Calculated properties

[r2SCAN] VRu8Si7 (Pm-3m), (110) surface, slab: large: adsorption energy of C by r2SCAN = 1.66 eV, adsorption energy of O by r2SCAN = -0.94 eV, adsorption energy of C less that of O by r2SCAN = 2.60 eV
[r2SCAN] Pd4Zn3Si (P4/mmm), (112) surface: adsorption energy of C by r2SCAN = 3.31 eV
[r2SCAN] alpha-MoSi2(110) surface (#139), slab: large: adsorption energy of C by r2SCAN = 1.85 eV, adsorption energy of O by r2SCAN = -0.88 eV, adsorption energy of C less that of O by r2SCAN = 2.73 eV
[r2SCAN] Co31Pt9Cu6Ge2(0001) surface (#156): adsorption energy of C by r2SCAN = 2.96 eV, adsorption energy of CH3 by r2SCAN = 0.50 eV, adsorption energy of C less that of CH3 by r2SCAN = 2.46 eV
[r2SCAN] orthorhombic PdGe(011) surface: adsorption energy of C by r2SCAN = 4.08 eV, adsorption energy of CH3 by r2SCAN = 0.20 eV, adsorption energy of C less that of CH3 by r2SCAN = 3.88 eV
[r2SCAN] Pd4In3Al(10-11) surface (#146), slab: large: adsorption energy of C by r2SCAN = 3.94 eV, adsorption energy of CH3 by r2SCAN = 0.99 eV, adsorption energy of C less that of CH3 by r2SCAN = 2.95 eV
[r2SCAN] B2 RuAl (Pm-3m), (110) surface, slab: large: adsorption energy of C by r2SCAN = 1.33 eV, adsorption energy of O by r2SCAN = -0.77 eV, adsorption energy of C less that of O by r2SCAN = 2.10 eV
[r2SCAN] Pt4AgAu(001) surface (#12): adsorption energy of C by r2SCAN = 4.66 eV, adsorption energy of CH3 by r2SCAN = 0.89 eV, adsorption energy of C less that of CH3 by r2SCAN = 3.77 eV
[r2SCAN] Chevrel-phase LaMo6S8(11-20) surface, slab: large: adsorption energy of C by r2SCAN = 3.61 eV, adsorption energy of O by r2SCAN = 0.05 eV, adsorption energy of C less that of O by r2SCAN = 3.56 eV
[r2SCAN] MoGaGe (#43), slab: large (remark: +2.53 eV on another face): adsorption energy of C by r2SCAN = 1.92 eV
[r2SCAN] SrTiN2(001) surface (#129): adsorption energy of C by r2SCAN = 3.16 eV